DFT results

ZrSi2 (Cmcm), dissolved Os, rich limits set by the pure elements or spontaneous vacancies, ignoring other compounds; optB86b-vdW on r2SCAN geometries (remark: the same calculation in r2SCAN missed its lab check; this route is in doubt); Q (V_Zr mechanism, equilibrium, Zr-rich, from the most stable site) 10.29 eV; Q (V_Zr mechanism, equilibrium, Si-rich, from the most stable site) 6.27 eV
cubic ZrC (Fm-3m), Zn dissolved, chemical-potential range limited by precipitation of the pure elements or by vacancies forming spontaneously, without other compounds as competing phases; RPBE on r2SCAN geometries (remark: the same calculation in r2SCAN missed its lab check; this route is in doubt); Q (V_Zr mechanism, equilibrium, Zr-rich, from the most stable site) 10.72 eV; Q (V_Zr mechanism, equilibrium, C-rich, from the most stable site) 8.09 eV
hexagonal ZrB2 (P6/mmm), Ir dissolved, chemical-potential range limited by precipitation of the pure elements or by vacancies forming spontaneously, without other compounds as competing phases; optB86b-vdW on r2SCAN geometries (remark: the same calculation in r2SCAN missed its lab check; may not be converged with the cell's size; this route is in doubt); Q (V_Zr mechanism, equilibrium, Zr-rich, from the most stable site) 11.89 eV; Q (V_Zr mechanism, equilibrium, B-rich, from the most stable site) 6.30 eV